First-principles data

## KHfBr2Cl in Cmcm, no. 63
MS-B86bl results
remark: doubtful: it includes the strain energy of another functional's geometry
energy of mixing from KHfCl3 and KHfBr3 in the P63/mmc structure: -3.130 meV/atom